Simulation summary

With r2SCAN+U, we obtain for MnBaO₂Br (Cmcm, orthorhombic) (600 K) a median phonon group velocity (heat-carrying modes, minimum-κ direction) of 1.3 km/s and a median τ of heat-carrying phonons along the direction of lowest κ of 5.5 ps.
Calculations on InAlSeS2 (Cmc21) (at 600 K) with r2SCAN+rVV10 yield a median v_g (heat carriers, highest-κ direction) of 1.8 km/s and a median phonon scattering time for heat-carrying modes in the direction of best heat conduction of 7.6 ps.
Calculations on UCu₂Sr₂S₅ (C2/m, monoclinic) (300 K) with DFT-r2SCAN yield a median phonon group velocity (heat-carrying modes, minimum-κ direction) of 1.5 km/s and a median τ of heat-carrying phonons along the direction of lowest κ of 16 ps.
With DFT-r2SCAN, we obtain for orthorhombic TiEu₂O₅ (600 K) a median v_g (heat carriers, highest-κ direction) of 2.6 km/s and a median phonon scattering time for heat-carrying modes in the direction of best heat conduction of 5.9 ps.